Calculated properties

| Formula | Symmetry | System | Method | Remark | Result |
|---|---|---|---|---|---|
| a-In2O3:H_i | - | charge -1, as a hydroxyl whose O is bonded to In at 2.13 Å, In at 2.29 Å, In at 2.36 Å, with the next O 1.66 Å from H | r2SCAN | a learned potential made the glass; this method's wavenumbers just missed their lab check | O-H stretching frequency in the harmonic approximation 3082 1/cm; O-H bond length 0.997 Å; QB(H) 0.62 e |
| the gas-phase dissociative ionization e⁻ + BH2(SiH3) → BH(SiH3)⁺ + H + 2 e⁻ | - | - | r2SCAN-D4//ωB97X-D3(BJ) | not checked against measurements | minimum energy thermochemically required for the reaction at 0 K 11.88 eV |
| the reaction CH3C(O)NCH* → CH3C(O)NC* + H* on Ir(111) | - | - | harmonic transition-state theory on RPBE//rev-vdW-DF2 | no saddle, as the path falls straight to the products | 200 °C forward rate constant, log10(k/s⁻¹) 10.3; 300 °C forward rate constant, log10(k/s⁻¹) 10.7; 400 °C forward rate constant, log10(k/s⁻¹) 11.1; base-10 logarithm of the per-site reverse rate constant in s⁻¹ at 300 °C and unit coverages 5.2 |
| dinickel silicide (Ni2Si) | Pnma | O bound to the Si vacancy, O next to 1 Si and 4 Ni, including the vacancy's formation, O taken from H2O with release of H2, removed Si referred to the pure element | r2SCAN | not checked against measurements | heat of solution without zero-point correction 3.88 eV; ZPE-corrected solution energy 3.66 eV |
| reaction 8 Al(CH3CH(CH2)CH3)3(g) + TaCl5(g) → Al3Ta(s) + 5 Al(CH3CH(CH2)CH3)2Cl(g) + 14 CH3C(CH2)CH3(g) + 7 H2(g) | - | - | ωB97M-V with measured sublimation enthalpies and rev-vdW-DF2's formation energy of the solid | this method missed its lab check | ΔH_rxn(298 K) 5.56 eV |
| oxygen interstitial (O_i) in amorphous In-Ga oxide with In:Ga = 1:5 | - | at a site where it rests at charge 0 as a peroxide ion, with O bonded to Ga at 1.97 Å, Ga at 2.01 Å, and O bonded to Ga at 1.95 Å, In at 2.23 Å | HSE06 | a learned potential made the glass; not checked against measurements, and a related check on crystals missed; a single hole may be bound too weakly; one site in one model | effective two-electron correlation energy (U_eff) -1.07 eV |
| α-cristobalite SiO2(101) with 4.9 single silanols per nm² | - | C atom (in C7H12HfNO2; bonded to H, 2 C and Hf; one of 5 alike) of the adsorbed product of the step O-Hf(C5H5)(NMe2)2* + H2O2 → O-Hf(C5H5)(NMe2)(OOH)* + HNMe2 (earlier: HfCp(NMe2)3 binds at O-H and loses NMe2 as HNMe2), coverage 0.61 per nm² | r2SCAN on r2SCAN+rVV10 geometries | the product may have lower forms | net Bader charge of the carbon atom in the ground state -0.12 e; Bader charge on C in the core-hole state, including the charge of the hole -1.26 e; gain in QTAIM electron population of the adsorbate due to the core hole (exaggerates the charge transfer) 0.09; initial-state ΔBE(C 1s) range across like atoms (max − min) 0.08 eV |
| substitutional Bi on the Sn site in freestanding 1T-SnS2 monolayer | - | - | HSE06 | such sites, shapes and spins missed their lab check | net spin polarization N_↑ − N_↓ in the 0 charge state 1 μ_B; distance from Bi to the nearest S atom, charge state q = 0 2.69 Å; Bader partial charge on the Bi atom, cell charge 0 1.46 e; net spin polarization N_↑ − N_↓ in the -1 charge state 0.0 μ_B; distance from Bi to the nearest S atom, charge state q = -1 2.77 Å; Bader partial charge on the Bi atom, cell charge -1 1.41 e |
| gaseous TiCl4(NCMe) | - | name: (acetonitrile)tetrachlorotitanium | B2GP-PLYP-D3(BJ)//ωB97X-D3(BJ) | not checked against measurements | ionisation energy (vertical) 10.48 eV; first adiabatic ionization energy 9.48 eV; vertical electron affinity 1.70 eV; electron affinity (adiabatic, anion in loosely held pieces) 2.67 eV; anion vertical detachment energy (anion consists of loosely bound fragments) 3.41 eV |
| vacancy-compensated Ca-doped HfO2 (monoclinic, P21/c) with 6.25% Ca on cation sites and 3.12% vacancies on O sites | - | clamped to the polar phase's (001) plane at 0% biaxial strain, in its own lowest orientation, one quasi-random Hf30Ca2O62 cell | r2SCAN+rVV10 | not checked against measurements | smallest of the three pseudocubic lattice parameters 5.023 Å; pseudocubic lattice parameter bpc, with apc ≤ bpc ≤ cpc 5.241 Å; largest pseudocubic lattice parameter 5.282 Å |
| gas-phase dissociative ionization e⁻ + AlMe(SH) → AlMe + SH⁺ + 2 e⁻ | - | - | ωB97M-V//ωB97X-D3(BJ) | not checked against measurements | minimum energy thermochemically required for the reaction at 0 K 12.82 eV |
| clean (100) surface of MgO following HBr adsorption to a coverage of 5.7 molecules/nm² | - | 1.41 nm² cell | r2SCAN+rVV10 | a rebuilt layer, which a real surface needn't reach | mean net atomic charge (Bader) of added H with 1 O neighbors 0.58 e; d_H-O (avg.), added H bound to 1 O 0.991 Å |
| one F atom filling a single Si vacancy in the top atomic layer of the Si-terminated (011) facet of PtSi | - | axes b < a < c, F relaxes off the site | RPBE on rescaled rev-vdW-DF2 geometries | the same calculation in rev-vdW-DF2 missed its lab check on pure metals; metastable, as the impurity lies over 1 eV lower away from the site | E_sub (F from HF(g) − ½H2(g), Si to Si(s)) 1.02 eV; segregation energy relative to the equivalent site 5.1 Å below the surface (negative if this site is favored) -1.56 eV |
| pristine m-ZrO2(-111) after substitution of S for 10.5 O/nm² | - | reaction O(surface) + 1/2 S2(g) → S(surface) + 1/2 O2(g), 1.33 nm² cell | RPBE//r2SCAN+rVV10 | not checked against measurements; a rebuilt layer, which a real surface needn't reach | coverage-averaged reaction energy, 0 → this coverage 2.13 eV |
| t-phase HfO2 (P42/nmc) with 12.5 cation % Al filled layer by layer into adjacent cation planes stacked along [010] of the polar phase and compensating vacancies at 3.12% of the O positions | - | stress-free, Hf28Al4O62 cell | r2SCAN+rVV10 | - | volume per cation site 32.22 Å^3 |
| CH3C(CH3)NC(CH3)NC(CH2)CH2 + O → CH3C(CH2)NC(CH3)NC(CH2)CH2 + OH reaction with all species adsorbed on Cu(111) | - | - | harmonic transition-state theory on rev-vdW-DF2 | this method missed its lab check on barriers | log10(kf/s⁻¹) at 200 °C, per site at unit coverages 10.7; log10(kf/s⁻¹) at 300 °C, per site at unit coverages 10.9; log10(kf/s⁻¹) at 400 °C, per site at unit coverages 11.0; base-10 logarithm of the per-site reverse rate constant in s⁻¹ at 300 °C and unit coverages 7.1 |